Within r²SCAN ΔSCF on r²SCAN+rVV10 geometries, a surface Hf atom (bonded to 5 O, and to F of the adsorbate; 0.9 Å below the adsorbate-free surface's top heavy atom; one of 2 alike) beside reacted XeF2 (split into Xe (on Hf) and 2 × F (on Hf)) on bare monoclinic HfO2(001) (coverage 0.95 per nm²) (remark: its lab check passed, but had no case like this; the surface is metastable, as it has a lower form; its calibration, in a metal, may not carry over; other products may be lower; less sure for a transition metal in a compound) is found to have a binding energy E_b of the hafnium 4f7/2 level with respect to the vacuum level of the surface without adsorbates (calibrated to one measured line) of 21.94 eV.